Calculated properties

Formula, Symmetry, Case, Method, Remark, Be–O nearest-neighbour bond length for charge +3 [Å], "Be displacement from the ideal lattice site, charge state +3 [Å]", Be–O nearest-neighbour bond length for charge 0 [Å], "Be displacement from the ideal lattice site, charge state 0 [Å]"
rhombohedral Pb2ZrTiO6 (lead zirconium titanium oxide), R3m, "Be replacing Pb (BePb), 3a site, CN = 9 (O), d_avg = 2.77 Å", r²SCAN, this charge state isn't settled, 1.63, 1.09, 1.56, 1.45